* TaSn$_{2}$ (I4/mcm, #140), Ga-for-Sn substitution, 1/16 substitution: DFT-LDA (remark: doubtful: it includes the strain energy of another functional's geometry) substitution energy 0.3 eV
* Au3CuIn2 (P4mm), Ga substituting for In (next to 6 Au and 4 Cu), 1 in 8: r2SCAN+SOC (remark: doubtful: it includes the strain energy of another functional's geometry) substitution energy 0.1 eV
* Sn$_{4}$Ge$_{3}$Si$_{5}$ (Pm, #6), Pb-for-Sn substitution (next to 2 Si and 2 Sn), 1/8 substitution: mBEEF (remark: doubtful: it includes the strain energy of another functional's geometry) substitution energy 0.5 eV
* SnSb$_{2}$Te$_{4}$ (R$\bar{3}$m, #166), Pb-for-Sn substitution, 1/4 substitution: rVV10 substitution energy -0.1 eV
* Cu3NiTe4 (P-43m), I substituting for Te, 1 in 16: AM05 (remark: doubtful: it includes the strain energy of another functional's geometry) substitution energy -0.2 eV
* perovskite calcium titanium oxide (Pnma, #62), In-for-Ca substitution, 1/8 substitution: PET-OMat-S (machine-learned potential) substitution energy 4.5 eV
* Pt2In3 (P-3m1), Au substituting for Pt, 1 in 18: r2SCAN+SOC (remark: doubtful: it includes the strain energy of another functional's geometry) substitution energy 0.9 eV
* VFe$_{4}$Ga$_{3}$ (I4/mmm, #139), Cd-for-Ga substitution (site 2 of 2), 1/15 substitution: DFT (r2SCAN) (remark: doubtful: it includes the strain energy of another functional's geometry) substitution energy 1.4 eV
* Pd5Se4 (P21/c), S substituting for Se (site 1 of 2), 1 in 16: PET-MAD-S 1.6 (machine-learned potential) substitution energy -0.1 eV
* CaAu$_{4}$Al$_{8}$Si (P4mm, #99), Ag-for-Au substitution (site 4 of 4), 1/8 substitution: DFT (PBEsol) substitution energy 1.1 eV
* Hg$_{5}$ZnSeTe$_{5}$ (P1, #1), As-for-Te substitution (site 4 of 5), 1/15 substitution: hybrid DFT (HSE06) (remark: doubtful: it includes the strain energy of another functional's geometry) substitution energy 1.2 eV
* TaWS$_{3}$Se, Cl-for-S substitution (site 1 of 3) in a sheet, 1/18 substitution: DFT (PBEsol) substitution energy -0.2 eV